HfNbAlC in P-3m1, P-3m1 order with 0% unlike pairs by PBE -> mean atomic volume 15.7 Å³ per atom
MgZnO2 in R-3m, -1.5% uniaxial strain along [11-20] by PBEsol -> static εr 16.2
triclinic SbVNbO6 in P-1, no. 2 by PBE+U -> magnetization M 0.11 Bohr magnetons per atom
L12 Pt3Zn by PBEsol -> mean nearest-neighbour (NN) spacing 2.740 angstrom, lattice parameter along the a axis 3.876 angstrom, mean bond length between the Zn site and its 12 nearest neighbours 2.740 angstrom [experiment: a = 3.893 Å (L1_2, below about 800 C)]
cubic VSc3KP4 in P-43m, no. 215, -1.2% biaxial strain in the (001) plane by PBEsol -> mean atomic volume 26.2 Å³ per atom
GaSbSeTe2, two-dimensional crystal by HSE06 (remark: doubtful) -> electron affinity 4.26 eV
orthorhombic ordered Cd0.5Mg0.5SnO2 in Pmm2, no. 25, at 6 GPa by r2SCAN+D3(BJ) -> lattice parameter along the a axis 5.352 angstrom, unit-cell edge length b 5.434 angstrom, lattice constant c 4.023 angstrom, mass density 6.218 g/cc, mean nearest-neighbour (NN) spacing 2.047 angstrom, mean bond length between the Mg site and its 4 nearest neighbours 1.965 angstrom
orthorhombic Mn4HfP2 in Pmn21, no. 31 by PBE -> maximum site-projected spin moment 1.000 Bohr magnetons